First-principles data

single Mo adatom on Ga-substituted Cu(100) (Ga in 1/4 of the top layer); r²SCAN+rVV10 (remark: not checked against measurements; the adatom is metastable, as it's lower once it enters or rearranges the surface; the added element's arrangement is assumed); hopping barrier along the easiest diffusion direction 0.469 eV; adatom–surface atom exchange barrier, Eex 0.609 eV
single Cu adatom on Zr-substituted Ru(0001) (Zr in 1/4 of the top layer); DFT (PBEsol) (remark: not checked against measurements; the added element's arrangement is assumed); hopping barrier along the easiest diffusion direction 0.696 eV
a single W adatom on W(100); r²SCAN+rVV10 (remark: this method missed its lab check on barriers; probably depends on the cell's size; the slab's magnetism may be an artefact); hopping barrier along the easiest diffusion direction 1.938 eV; adatom–surface atom exchange barrier, Eex 2.207 eV
lone Rh adatom on an Zr-doped Rh(111) surface (1/4 of top-layer sites substituted); DFT (PBEsol) (remark: not checked against measurements; the added element's arrangement is assumed); hopping barrier along the easiest diffusion direction 0.419 eV